r²SCAN run on SiC (P63mc), single Shockley stacking fault (3,1) on (0001), 4H polytype, Zhdanov numbers counted towards the Si face, with 2×10²⁰ free electrons per cm³ (remark: not checked against measurements) finished: fault energy per unit area = -2.6 mJ/m²
RPBE on r2SCAN geometries run on Ru (P63/mmc, no. 194), I2 stacking fault on (0001), under 3% tensile strain along the plane's normal, counting the work against that constant stress (remark: not checked against measurements) finished: fault energy per unit area = 425 mJ/m²
LDA on r2SCAN geometries run on Cd (P63/mmc, no. 194), four-layer cubic inclusion on (0001), both faces together (remark: not checked against measurements) finished: fault energy per unit area = 152 mJ/m²
LDA on r2SCAN geometries run on AlAs (F-43m, no. 216), coherent (111) twin boundary, a rotation twin, with 10×10²⁰ free electrons per cm³ (remark: not checked against measurements) finished: fault energy per unit area = 26.0 mJ/m²